First-principles data

At the MACE-MPA-0 (machine-learned potential) level, InGaSeTe in P4/mbm shows a maximum phonon frequency at Γ (simulation cell) of 235.4 1/cm and an energy relative to the Fmmm ordering of -6.433 meV/atom.
According to SevenNet-l3i5 (machine-learned potential), cubic perovskite KNiF3 in Pm-3m, No. 221 (+3% biaxial strain in the (001) plane, other dimensions held) has a maximum phonon frequency at Γ (simulation cell) of 459.4 1/cm, a strain energy of 13.07 meV/atom and an average of the two in-plane principal stresses (tension taken as positive) of 4.808 GPa.